Calculations on AlRu2Ta (Fm-3m) (keeping the TaCo2Al lattice) with SCAN yield a density of states within about 0.2 eV of the Fermi energy of 0.030 states/eV per atom.

With SCAN, we obtain for GaTaHfC (P-3m1) a density of states within about 0.2 eV of the Fermi energy of 0.277 states/eV per atom.

With DFT (LDA), we obtain for NbMn4Cd (F-43m) a density of states within about 0.2 eV of the Fermi energy of 1.491 states/eV per atom, a spin polarisation in the vicinity of the Fermi level of 17.56 % and a largest atomic spin magnetic moment of 0.227 μB.

With vdW-DF-cx, we obtain for Sc2N (P63mc) a density of states within about 0.2 eV of the Fermi energy of 0.779 states/eV per atom.